Simulation summary

- GaBAs2 in R3m, under 12 GPa: DFT (PBE) V/N 17 Å3/atom
- Pb2SnTiO6 in R3m, uniaxially strained by +1.6% along [0001], zero transverse strain: DFT (PBE) computed energy gap 2.5 eV